NaMg4Ta4WRu2 [P4/mmm] / GGA-PBEsol / shear modulus: 45 GPa / Young's modulus: 113 GPa
ordered Cd₀.₅Zn₀.₅O [Pna2₁] / r²SCAN / density: 6.28 g/cm³ / energy above competing phases: 40 meV/atom / cohesive energy: 3.44 eV/atom